{"compound": "V atom inserted into amorphous Ta50Si20N30", "system": "relaxed from the largest voids, site-averaged", "method": "RPBE on r2SCAN geometries", "remark": "the same calculation in r2SCAN missed its lab check; a learned potential made the glass; an estimate, as the glass settled further at some sites; single hops understate the barrier to diffusion", "solution energy at the easiest hop's saddle (against bulk V) [eV]": 1.04}
{"compound": "tin interstitial in amorphous W36Si14N50", "system": "relaxed from the largest voids, site-averaged", "method": "RPBE on r2SCAN geometries", "remark": "the same calculation in r2SCAN missed its lab check; a learned potential made the glass; an estimate, as the glass settled further at some sites; other atoms move most in some hops; some hops don't start from their lowest state; single hops understate the barrier to diffusion", "solution energy at the easiest hop's saddle (against bulk Sn) [eV]": 3.47}